Simulation summary

Calculations on ScTm3Te6 (space group C2/m) with r2SCAN meta-GGA yield a static dielectric constant of 19.

Calculations on CaBeB2O5 (space group C2) with r²SCAN+rVV10 yield a static dielectric constant of 8.

With r2SCAN meta-GGA, we obtain for Ta2AgLaO7 (space group I-4m2) a static dielectric constant of 36.

Calculations on ScLiSe2 (space group Pmmn) with r2SCAN meta-GGA yield a static dielectric constant of 21.

With r2SCAN meta-GGA, we obtain for ScP3O8F2 (space group P1) a static dielectric constant of 5.

Calculations on Rb2PdI6 (space group I4/mmm) with r²SCAN+rVV10 yield a static dielectric constant of 30.

Calculations on Zr2LiN3 (space group Immm) with r2SCAN meta-GGA yield a static dielectric constant of 56.

Calculations on wurtzite cadmium telluride (space group P63mc) with r2SCAN meta-GGA yield a static dielectric constant of 10. In experiments on CdTe (zincblende, F-43m), the static permittivity is 10.2 (300 K).